Simulation summary

According to r2SCAN, MnOs3 (P63/mmc, #194) has a net magnetization of 0.3 Bohr magnetons per atom.
At the r2SCAN level, Ga5RuO4 (C2/m, #12) shows a net magnetization of 0.0 Bohr magnetons per atom.
According to r2SCAN, TiRu3O8 (Immm, #71) has a D_calc of 6.28 g/cm3, a decomposition energy ΔE_d (compound minus competing phases) of 43 meV per atom, an atomization energy per atom of 5.54 eV atom⁻¹ and a density of states at the Fermi energy of 0.21 per eV per atom.
At the r²SCAN, harmonic level, RbPaS3 (Pm-3m, #221) (element: Rb) shows a lowest Γ-point optical phonon frequency (r2SCAN, negative if imaginary) of 60 cm⁻¹, a highest zone-centre mode frequency from r²SCAN, neglecting LO–TO splitting of 280 cm⁻¹, a r2SCAN frequency of the softest cell-doubling mode (imaginary shown as negative) of -15 cm⁻¹, a r2SCAN most negative phonon frequency (0 if no imaginary modes) of -15 cm⁻¹, an ω_max (r2SCAN) of 436 cm⁻¹ and an octahedral rotation mode frequency (r2SCAN, negative means imaginary) of -15 cm⁻¹.